Simulation summary

crystal  symmetry  case  functional  remark  result
zirconium nitride (ZrN)  P63/mmc  (10-10) face, 5.5 Å thin film  GGA-PBE  -  DOS near E_F (about ±0.2 eV) 0.425 states/eV per atom
Mg3Cd  -  (0001) film, about 10 Å thick, with Pd for the outermost Cd  WC  doubtful  DOS near E_F (about ±0.2 eV) 0.484 states/eV per atom
AlCuNi  Imm2  (110) face, 10.5 Å thin film  GGA-PBEsol  -  DOS near E_F (about ±0.2 eV) 0.493 states/eV per atom
L10 FeNi  P4/mmm  (101) face, 8.2 Å thin film  GGA-PBEsol  -  DOS near E_F (about ±0.2 eV) 0.900 states/eV per atom; spin polarization near the Fermi level -63.99 %; largest single-site spin moment (m_max) 2.911 Bohr magnetons
NiPd2RuGe2  P-4m2  (001) face, 13.0 Å thin film  GGA-PBE  -  DOS near E_F (about ±0.2 eV) 0.966 states/eV per atom
dhcp aluminum  -  (0001) face, 11.6 Å thin film  r²SCAN  -  DOS near E_F (about ±0.2 eV) 0.462 states/eV per atom
Cr3MnGaAl  P4mm  (110) surface, 8.2 Å film  DFT-LDA  doubtful  DOS near E_F (about ±0.2 eV) 0.806 states/eV per atom
Ni3Pd  Pmmm  -  GGA-PBEsol  -  DOS near E_F (about ±0.2 eV) 1.655 states/eV per atom; Fermi-surface average of v_F 2.203 10⁵ m/s; spin polarization near the Fermi level -78.69 %; Voigt–Reuss–Hill shear modulus 87.34 GPa; Young's modulus E in the Hill approximation 231.0 GPa; largest single-site spin moment (m_max) 0.698 Bohr magnetons
Ge2PbC3  P3m1  2D slab, number of layers: 2  DFT-LDA  -  DOS near E_F (about ±0.2 eV) 0.176 states/eV per atom
Si2CGe  P3m1  (11-20) surface, 10.3 Å film  DFT-LDA  -  DOS near E_F (about ±0.2 eV) 0.193 states/eV per atom
Pt2GeSi  P21/m  -  RPBE  -  DOS near E_F (about ±0.2 eV) 0.261 states/eV per atom
PtRh  R-3m  (11-20) face, 9.7 Å thin film  BLYP  -  DOS near E_F (about ±0.2 eV) 1.928 states/eV per atom
D019 WIr3  P63/mmc  (0001) surface, 8.8 Å film  GGA-PBEsol  -  DOS near E_F (about ±0.2 eV) 0.735 states/eV per atom
BaGe3  P63/mmc  -  PBEsol+D3(BJ)  doubtful  DOS near E_F (about ±0.2 eV) 0.285 states/eV per atom
ZrHfC2  R-3m  (10-10) face, 5.7 Å thin film  GGA-PBE  -  DOS near E_F (about ±0.2 eV) 0.631 states/eV per atom
cubic europium(II) fluoride  -  (111) face, 13.3 Å thin film  GGA-PBEsol  doubtful  DOS near E_F (about ±0.2 eV) 0.347 states/eV per atom; spin polarization near the Fermi level 88.06 %
fluorite-type cobalt disilicide  Fm-3m  -  GGA-PBEsol  -  DOS near E_F (about ±0.2 eV) 0.339 states/eV per atom; Fermi-surface average of v_F 7.560 10⁵ m/s
L10 CuAu  -  (110) face, 6.0 Å thin film  GGA-PBEsol  doubtful  DOS near E_F (about ±0.2 eV) 0.391 states/eV per atom
WTi  Cmmm  (010) face, 9.0 Å thin film  WC  -  DOS near E_F (about ±0.2 eV) 1.419 states/eV per atom
rock-salt AlAs  Fm-3m  (001) surface, 7.9 Å film  r2SCAN+D4  -  DOS near E_F (about ±0.2 eV) 0.489 states/eV per atom
nickel monosilicide (NiSi)  Pmmn  (010) face, 4.9 Å thin film  r²SCAN  -  DOS near E_F (about ±0.2 eV) 0.514 states/eV per atom
yttrium diboride (YB2)  -  (11-20) thin film, around 10 angstroms thick, outermost yttrium swapped out for hafnium  DFT-LDA  -  DOS near E_F (about ±0.2 eV) 0.553 states/eV per atom
PtMnAs  F-43m  (110) face, 8.4 Å thin film  GGA-PBEsol  -  DOS near E_F (about ±0.2 eV) 0.393 states/eV per atom; spin polarization near the Fermi level 54.58 %; largest single-site spin moment (m_max) 3.795 Bohr magnetons
mercury (Hg)  -  (101) thin film, around 12 angstroms thick, outermost mercury swapped out for zinc  GGA-PBEsol  -  DOS near E_F (about ±0.2 eV) 0.265 states/eV per atom
TaZrN2  C2/m  (010) face, 7.6 Å thin film  GGA-PBEsol  -  DOS near E_F (about ±0.2 eV) 0.556 states/eV per atom
calcium digermanide (CaGe2)  P63mc  (10-10) face, 13.8 Å thin film  GGA-PBEsol  -  DOS near E_F (about ±0.2 eV) 0.197 states/eV per atom
NiCo2  P-3m1  (0001) face, 18.0 Å thin film  r²SCAN  -  DOS near E_F (about ±0.2 eV) 0.978 states/eV per atom; spin polarization near the Fermi level -72.48 %; largest single-site spin moment (m_max) 1.948 Bohr magnetons
CuNiCo  Imm2  -  r²SCAN  -  DOS near E_F (about ±0.2 eV) 0.945 states/eV per atom; Fermi-surface average of v_F 2.947 10⁵ m/s; spin polarization near the Fermi level -70.16 %; largest single-site spin moment (m_max) 1.922 Bohr magnetons
CoNiSi4  R-3m  (11-20) face, 5.7 Å thin film  GGA-PBE  doubtful  DOS near E_F (about ±0.2 eV) 0.588 states/eV per atom
Pd2HgCoO4  C2/m  -  DFT-LDA  -  DOS near E_F (about ±0.2 eV) 0.463 states/eV per atom
InTi3  -  (0001) thin film, around 7 angstroms thick, outermost indium swapped out for gallium  GGA-PBEsol  -  DOS near E_F (about ±0.2 eV) 1.466 states/eV per atom; spin polarization near the Fermi level 27.57 %; largest single-site spin moment (m_max) 0.712 Bohr magnetons
3R-calcium disilicide  R-3m  (10-11) face, 9.7 Å thin film  r²SCAN  -  DOS near E_F (about ±0.2 eV) 0.520 states/eV per atom